Compound  Space group  Case  Method  Result  measured
D022 TaPd3  I4/mmm  (101) surface, ending in Pd over Ta  r²SCAN  vacuum work function 4.5 eV  -
alpha-zinc pyrovanadate  C2/c, #15  Li substitutional on Zn  DD-RSH-CAM  (+/0) defect level above the top of the valence band 1.71 eV; (+/0) defect level below the bottom of the conduction band 4.10 eV; (0/-) defect level above the top of the valence band 1.85 eV; (0/-) defect level below the bottom of the conduction band 3.96 eV  -
2-manganese tetraphosphide  -  -  r²SCAN  minimum P–P interatomic distance 2.18 angstrom; nearest-neighbour Mn–P distance 2.22 angstrom  -
tetragonal pentatitanium trisilicide (001) surface  I4/mcm, #140  2 Ti termination above TiSi$_{2}$  r²SCAN  vacuum work function 3.5 eV  Ti5Si3 (P63/mcm): work function 3.71 eV
rhombohedral AlGaSb$_{2}$  R3m, #160  neutral Ga vacancy, at the Ga-rich extreme  r2SCAN+rVV10  E$_{f}$ 2.6 eV  -
trigonal CdMg$_{2}$O$_{3}$  P$\bar{3}$m1, #164  -  r²SCAN  nearest-neighbour Mg–O distance 2.12 angstrom; nearest-neighbour Cd–O distance 2.32 angstrom  -
La6BiO12  R-3  (21-31) surface, ending in O over O and 2 O  r²SCAN  shift of the outer O atoms toward the vacuum, relative to the slab midplane -0.32 angstrom  -
tetragonal Cu$_{2}$GaInS$_{4}$ (101) surface  I$\bar{4}$, #82  Cu termination above S and Cu, from the bulk band edges  HSE06  ionisation energy 5.9 eV  -